| Compound | Space group | System | Functional | Remark | Result |
|---|---|---|---|---|---|
| Be$_{2}$MgTe$_{3}$ | Cc | vacancy on the Be sublattice (VBe), 4a site at (0.5, 0.24, 0.99) | r²SCAN+rVV10 with HSE06 band edges | further charges may be stable | number of unpaired electrons (q = -1) 1; number of unpaired electrons (q = -2) 0.00 |
| TiMgN$_{2}$ | R$\bar{3}$m | - | r2SCAN | - | cell volume per atom 9.8 A^3/atom |